Simulation summary

formula; symmetry; theory; result
Sc2Mn3Ru intermetallic; C2/m; r2SCAN; formation enthalpy -0.28 eV per atom
CaAg3 intermetallic; Pmmn; r2SCAN; "zz component of the Ca electric-field-gradient tensor in its principal axis system -0.21 ×10²¹ V/m²; η of the EFG at Ca 0.15; magnitude of the Ca quadrupole coupling constant 0.207 MHz; maximum calcium nuclear quadrupole resonance (NQR) frequency 0.044 MHz"
KCdScCl6; P-31c; r2SCAN+rVV10 shifted to the HSE06 gap; "optical absorption edge at 1 μm⁻¹ (direct transitions only) 5.28 eV; calculated onset–gap separation (E_onset − E_gap) 0.00 eV; optical absorption edge at 10 μm⁻¹ (direct transitions only) 5.63 eV; direct contribution to the absorption coefficient at 589 nm 0.00 per μm; ideal solar cell efficiency for a 0.5 μm thick absorber with direct absorption only 0.0 %"
CaAcSnN3 (calcium actinium tin nitride); Pmmn; r2SCAN; "zz component of the Sn electric-field-gradient tensor in its principal axis system -6.16 ×10²¹ V/m²; η of the EFG at Sn 0.99"